Computed values

Calculations on the etch step *In + *AsH2 + HF(g) → *In-F + AsH3(g) (HF turning AsH2 into AsH3, with its F going to In; once the site has reacted with 2 HF) on bare In0.5Ga0.5As(110) (1.46 nm² cell) with r2SCAN+rVV10 (remark: the alloy is an ordered stand-in) yield a length of the newly formed In–F bond in the product of 2.14 Å.